Simulation summary

| compound | symmetry | case | theory | remark | result | measured |
|---|---|---|---|---|---|---|
| Ni3Ge2Sb | P6/mmm | - | DFT-LDA | - | formation energy -0.3 eV per atom | - |
| Mg₄Sc₅In₃S₁₆ | R-3m | (10-14) slab | r2SCAN+rVV10 | - | ionization energy 6.1 eV | - |
| ordered Mg₀.₅Zn₀.₅Pd | I4/mmm | (213) slab | DFT (r2SCAN) | - | work function 4.1 eV | - |
| HfNi3 | I4/mmm | - | r2SCAN with the RPA's correction | - | mean energy of a set of vacancies with the RPA's correction 1.77 eV | - |
| CsLiPt₈Cd₂In₁₃ | P4/nmm | - | DFT (r2SCAN) | - | volume 22 Å³ per atom | - |
| Y₄Ga₂O₉ | P2₁/c | (10-1) slab | DFT (r2SCAN) | on (10−1), with the saddle 0.05 eV below the gas | barrier to splitting gaseous H2 in r2SCAN 0 eV | - |
| Sc₅Ta₃B₄C₆ | P3m1 | - | DFT (r2SCAN) | the magnetic order is undecided | magnetic moment 0.0 μB per atom | - |
| Mg₃Sc₂N₄ | P-3m1 | - | DFT (r2SCAN) | - | magnetic moment 0.0 μB per atom | - |
| LaBi₁₅W₈O₄₈ | P1 | - | r2SCAN+rVV10 | - | formation energy -2.0 eV per atom | - |
| LiAuSi | F-43m | - | DFT (r2SCAN) | - | volume 17 Å³ per atom | - |
| Cu₂Mn₂Mo₃O₁₂ | P2₁2₁2₁ | - | r2SCAN+U | - | largest atomic moment 4.15 μB; magnetisation 0.00 T; lead of parallel spins over the best other order -9 meV per magnetic atom | - |
| Sm₂Pt₃Ge₅ | Ibam | (101) slab | DFT (r2SCAN) | - | work function 4.2 eV | - |
| Ta₇InTe₂ | P4/mmm | - | r2SCAN+rVV10 | - | magnetic moment 0.0 μB per atom | - |
| Ba₂₄AgIn₁₆P₃₁ | P1 | - | DFT (r2SCAN) | - | formation energy -1.0 eV per atom | - |
| ZnBeTe₂ | I-42d | - | hybrid DFT (HSE06) | - | volume 25 Å³ per atom | - |
| Ga₁₂O₁₇ | P-1 | - | DFT (r2SCAN) | - | formation energy -2.0 eV per atom | - |
| Cm₃TaO₇ | Ama2 | - | DFT (r2SCAN) | - | formation energy -3.5 eV per atom | - |
| Nb3S4 | P63/m | - | B3LYP | - | calculated band gap 0.0 eV | band gap = 0 eV (a metal, no gap) |
| CoRuGa2 | Fm-3m | - | DFT (r2SCAN) | - | bulk modulus 186 GPa | - |
| Cu₄Mg₄NiO₉ | Cm | (010) slab | the study of adsorption in HSE06+D4 (starting from r2SCAN's structures) | - | adsorption energy of OH by HSE06+D4 1.34 eV | - |
| AlMo3Si2(NH)2(OH)N6 | Cm | scheme: MBD-FI, parts: layers | HSE06+MBD-FI (on r2SCAN+D4's structures) | - | exfoliation energy in HSE06+MBD-FI 98.8 meV/Å² | - |
| CaLaN | F-43m | - | r2SCAN+rVV10 | - | magnetic moment 0.4 μB per atom | - |
| Sc₃Zr₄Ir₄Cu₃Sn₃Sb₄ | C2 | (001) slab | DFT (r2SCAN) | may be polar | surface energy 1.7 J/m² | - |
| Be₂PCl | I-42d | - | DFT (r2SCAN) | - | calculated least direct gap 3.12 eV | - |